optPBE-vdW gives Pb3Ge3Si2 (Pmm2) (on the lattice of Sn3Ge3Si2) a mean density of states in a window of roughly ±0.2 eV centred on EF of 0.144 states/eV per atom.
PET-OMat-S (machine-learned potential) gives SnLi2O3 (Cmmm, orthorhombic) (+1.2% uniaxial strain parallel to [100]) (remark: without LO-TO splitting) a highest-frequency Γ mode without LO–TO splitting of 596 cm-1.
PET-OMAD-S (machine-learned potential) predicts that Zr2SiGeO8 (I-4m2, tetragonal) has a volume of 11.3 A^3/atom.
HSE predicts that Al2Ga2PAs3 (Amm2, orthorhombic) has a calculated energy band gap of 1.88 eV.
GGA-PBEsol predicts that AuRhNb6 (Pm-3, cubic) has an electron-phonon resistivity at 300 K of 110.2 uOhm cm.
HSE predicts that GeSi5C6 (Pmm2) has a calculated minimum direct band gap of 2.234 eV.
PET-OMat-S (machine-learned potential) gives Cd2Mg2S3Te (R3m, rhombohedral) (remark: without LO-TO splitting) a highest-frequency Γ mode without LO–TO splitting of 357 cm-1.
SCAN+rVV10 gives YAg4Ga (F-43m) an E_f of -0.19 eV per atom.
r2SCAN+D3(BJ) gives AuLuOS (Cmme, orthorhombic) a volume of 16.8 A^3/atom.
GW (G0W0@r2SCAN) gives ZrSSe (Pnma) a calculated minimum direct band gap of 1.504 eV.
HSE06+D3(BJ) predicts that WSTe (Pm, monoclinic) has a calculated energy band gap of 1.24 eV.
HISS gives NiTi (P21/m) a mean density of states in a window of roughly ±0.2 eV centred on EF of 0.238 states/eV per atom and a mean carrier speed at the Fermi energy of 4.553 10⁵ m/s.